DFT results

DFT-PBEsol run on As1 Ba1 Ga1 Rh2 [I4mm, No. 107] finished: E_f = -0.78 eV per atom
PET-OMat-S (machine-learned potential) run on Ta5Ti [P-6m2] finished: E_f = 0.18 eV per atom
DFT-r2SCAN run on Au1 Pd1 Y1 Zn5 [C2/m, No. 12] (remark: doubtful: it includes the strain energy of another functional's geometry) finished: E_f = -0.41 eV per atom
DFT-HSE06 run on Hf2Zr2SiC2 [Cmcm] finished: E_f = -0.90 eV per atom
PET-OMat-S (machine-learned potential) run on Al5 As5 In1 P1 [Cm, No. 8] finished: E_f = -0.45 eV per atom
DFT-r2SCAN run on LuS2 [P21/c] (remark: doubtful: it includes the strain energy of another functional's geometry) finished: E_f = -1.87 eV per atom
DFT-PBEsol run on Al1 Pb2 Zr5 [I4/mcm, No. 140] finished: E_f = -0.40 eV per atom
DFT-HSE06 run on Mg1 Ni3 Pd1 Pt4 [Fmm2, No. 42] (remark: doubtful) finished: E_f = -0.42 eV per atom